With RPBE on rescaled r²SCAN geometries, we obtain for the Mg_Mo-N_i pair in Mo in Im3̄m (108-site supercell, 2.25 Å apart, sharing 4 host neighbours, N beside 5 Mo) (remark: not checked against measurements; the interaction reaches far, so further shells and periodic images may matter) a binding energy (positive if they attract) of 0.428 eV.
With RPBE on rescaled r²SCAN geometries, we obtain for the Ir_Cu-C_i pair in Cu in Fm3̄m (108-site supercell) (remark: not checked against measurements) a binding energy (of the most stable configuration found, positive if they attract) of 0.562 eV.
Calculations on the Pt-O complex (substitutional Pt and off-center substitutional O on two Ni sites) in NiSi in Pnma (MnP type structure, 96-site supercell, 3.42 Å apart, on lattice sites 3.34 Å apart, sharing 1 host neighbour, O beside 3 Si) with RPBE on rescaled r²SCAN geometries (remark: not checked against measurements; may include binding to the vacancy beside O; the interaction reaches far, so further shells and periodic images may matter) yield a binding energy (positive if they attract) of 0.126 eV.
Calculations on the Cl-O pair (Cl off-centre on a vacant Ir site and O off-centre on a vacant Ir site) in Ir in Fm-3m (108-site supercell, 3.04 Å apart, on lattice sites 3.85 Å apart, sharing no host neighbours, Cl beside 3 Ir, O beside 3 Ir) with RPBE on rescaled r²SCAN geometries (remark: the same calculation in r2SCAN missed its lab check on indium's pairs in Cu and Ag; may include binding to the vacancies beside the guests; the interaction reaches far, so further shells and periodic images may matter) yield a binding energy (positive if they attract) of 0.249 eV.